Calculated properties

clean Si(001)-2×1, with its top layer of Sb, reaction In (adatom) + Sb (top layer) → In (top layer) + Sb (adatom) (incorporation of an adatom), 2.36 nm² cell | r²SCAN+rVV10 | mean length of the In atom's bonds to the host (in the top layer): 2.60 Å
bare (001) face of GaAs with the β-type centered (4×4) reconstruction, neutral In atom on Ga's site, periodic surface cell, 1.28 nm² | r²SCAN+rVV10 | mean distance from In in the third atomic layer to its bonded host neighbours: 2.65 Å | mean length of the In atom's bonds to the host (in the fifth atomic layer): 2.59 Å | mean length of the In atom's bonds to the host (in the seventh atomic layer): 2.59 Å | mean length of the In atom's bonds to the host (in the ninth atomic layer): 2.58 Å